We ran r2SCAN+rVV10 on Cr1 Li1 P2 Se6 (C2) and found that its convex hull distance ΔE_hull is 0.0 meV atom⁻¹, its E_coh is 3.44 eV atom⁻¹ and its density ρ is 4.34 g/cm3.